DFT results

Calculations on orthorhombic Hf₇Zr₃ in Immm, no. 71 with r2SCAN meta-GGA yield a closest Hf–Zr contact distance of 2.84 Å and a nearest-neighbour Hf–Hf distance of 3.09 Å. Calculations on Fe14ZnSi in P4/mmm with r2SCAN meta-GGA yield a nearest-neighbour Fe–Fe distance of 2.46 Å, a closest Fe–Si contact distance of 2.48 Å and a closest Fe–Zn contact distance of 2.50 Å.